DFT results

DFT-PBE run on Sc5AlN6 (C2/m), under uniaxial strain of +0.5% in the [100] direction finished: E_strain = 0.303 meV/atom, uniaxial stress (+ tensile, − compressive) = 1.970 GPa
DFT-PBE run on indium mononitride, under uniaxial strain of -1.5% in the [0001] direction finished: softest optical mode frequency at q = 0 (negative if unstable) = 84.79 cm⁻¹
Stillinger-Weber (force field) run on ZnHg3S4 (Cm) finished: bulk modulus B0 = 68 GPa
PET-OMAD-S (machine-learned potential) run on Mo6GaBi (Pm-3) finished: bulk modulus B0 = 223 GPa